Simulation summary

NaLi2YP2 (space group P-3m1) by hybrid DFT (HSE06) -> electron effective mass 0.44 electron masses
Cd3Be2STe4 (space group Cm), +4.5% [010]/[100] shear strain by DFT (LDA) -> electron effective mass 0.12 electron masses
beta-Zn2V2O7 (space group C2/m), -1.5% biaxial strain in the (001) plane by hybrid DFT (HSE06) (remark: doubtful) -> electron effective mass 1.29 electron masses
K2NiF4-type Ca2GeO4 (space group I4/mmm), +1.5% biaxial strain in the (100) plane by DFT (PBEsol) -> electron effective mass 0.42 electron masses
Pb3Nb2O8 (space group R-3m) by DFT (PBEsol) -> electron effective mass 1.43 electron masses
C2H4N2Te2 (space group P21/c), same cell size and shape as C2H4N2Se2 by r²SCAN+D3(BJ) -> electron effective mass 0.92 electron masses
C8H5ClN4 (space group P-1), at p = 4.5 GPa by r²SCAN+D3(BJ) -> electron effective mass 1.16 electron masses
Pb2Cd4SSe5 (space group P3m1) by SOGGA11 -> electron effective mass 0.33 electron masses
C6H6Se4 (space group P21) by rVV10 -> electron effective mass 2.36 electron masses
Tl4MnSnF12 (space group R-3m), biaxial ε_∥ = +0.5%, (0001) plane by DFT (PBEsol) (remark: doubtful) -> electron effective mass 7.90 electron masses
K2NaLaF6 (space group I4/m), +1.5% biaxial strain in the (001) plane, other dimensions held by DFT (PBEsol) -> electron effective mass 0.57 electron masses
IrAsTe (space group Pca21) by DFT (r2SCAN) -> electron effective mass 0.83 electron masses
CaTiF6 (calcium hexafluorotitanate) (space group Fm-3m), biaxial ε_∥ = +1%, (001) plane by DFT (PBEsol) (remark: doubtful) -> electron effective mass 4.52 electron masses
Ag3AsSe3 (space group R3c), biaxial ε_∥ = +0.75%, (0001) plane by DFT (r2SCAN) (remark: doubtful) -> electron effective mass 0.38 electron masses
Cs2H2Te (space group C2/c), biaxial ε_∥ = +2%, (010) plane by MS-PBEl -> electron effective mass 0.70 electron masses
ordered Mg0.4Hg0.2Zn0.4S (space group I-4m2), same cell size and shape as Mg2HgZn2Se5 by r²SCAN+D4 -> electron effective mass 0.21 electron masses